Simulation summary

formula; case; functional; remark; log10 of the equilibrium fractional coverage of the molecular (non-dissociated) precursor state at 250 °C, ignoring its reactions
fully OH-covered 4H-SiC(0001) with one OH on each top Si site; MoCl5 adsorbed, 10 Pa gas pressure, 0.98 nm² cell; transition-state theory on r2SCAN+rVV10; "not checked against measurements; on the hexagonally stacked one of this polytype's two terraces"; -9.0